First-principles data

We ran transition-state theory on ωB97M-V//r²SCAN+rVV10 on the reaction O-H* + Ru(EtCp)2 → O-Ru(EtCp)* + EtCpH (Ru(EtCp)2 = bis(ethylcyclopentadienyl)ruthenium) at a full inhibitor layer of benzoic acid (bound by PhCOOH + OH* → C7H5O2* + H2O; 0.7 per nm²) on methylated amorphous SiO2 as a model for SiOCH, with 2.8 Si–CH3 nm⁻² and 1.4 OH nm⁻² (surface cell area 1.45 nm², p = 10 Pa) (remark: not checked against measurements; one patch of a glass that a learned potential made; the separated products may be too high; the slab may have a lower form; with estimated vibrations) and found that its Arrhenius-form activation energy for release of the gaseous product from the surface at 250 °C is 1.18 eV and its base-10 logarithm of the product desorption rate constant in s⁻¹ at 250 °C is 7.9.

When the reaction OH* + aniline → NHPh* + H2O on non-crystalline Al2O3 with 7.2 surface OH groups per square nanometer (surface cell area 1.11 nm², p = 10 Pa) is calculated with transition-state theory on ωB97M-V//r²SCAN+rVV10 (remark: not checked against measurements; one patch of a glass that a learned potential made; the slab has a lower form), the Arrhenius-form activation energy for release of the gaseous product from the surface at 250 °C is 0.47 eV and the base-10 logarithm of the product desorption rate constant in s⁻¹ at 250 °C is 11.2.

We ran transition-state theory on optB88-vdW//r²SCAN+rVV10 on the reaction Mo(CO)6 → Mo(CO)5* + CO on amorphous Si3N4 film surface with NH2 and NH site densities of 4.3 and 4.3 nm⁻², respectively (surface cell area 1.16 nm², p = 10 Pa) (remark: not checked against measurements; its edge-sharing tetrahedra may be unusually reactive; one patch of a glass that a learned potential made; the slab has a lower form) and found that its Arrhenius-form activation energy for release of the gaseous product from the surface at 250 °C is 0.28 eV and its base-10 logarithm of the product desorption rate constant in s⁻¹ at 250 °C is 11.7.